Calculated properties

When a C atom (bonded to 3 H and C; one of 3 alike) of intact adsorbed AlEt3 on OH-terminated amorphous SiO2 (4.1 OH nm⁻²) (coverage 0.69 × 10¹⁴ cm⁻²) is calculated with r2SCAN ΔSCF on r2SCAN+rVV10 geometries (remark: not checked against measurements; one small patch, and a learned potential made the glass; the surface is metastable, as it has a lower form; at best metastable, as a reacted form is lower), the shift in carbon 1s binding energy from that of carbon bonded to 3 H and one C in the gas-phase AlEt3 monomer is -0.73 eV, the initial-state part of the C 1s shift (relative to C bonded to 3 H and C in gaseous AlEt3) is -0.07 eV and the final-state (screening) part of the C 1s shift (relative to C bonded to 3 H and C in gaseous AlEt3) is -0.66 eV.